Simulation summary

We ran PBEsol on As2BaSb [C2/m] and found that its volume is 29 Å³ per atom.